Calculated properties

| crystal | space group | case | method | DOS within ~0.2 eV of E_F [states/eV per atom] |
|---|---|---|---|---|
| Rh2Al2Sn | P-3m1 | on the lattice of Rh2In2Sn | r2SCAN+SOC | 0.454 |